Computed values

| Crystal | Symmetry | Method | p-type pinning energy relative to the VBM [eV] | E_CBM − E_pin for n-type doping [eV] |
|---|---|---|---|---|
| VAuO3 | Cmcm | the study of doping limits (r2SCAN+rVV10, against HSE06's band edges) | -0.56 | 0.78 |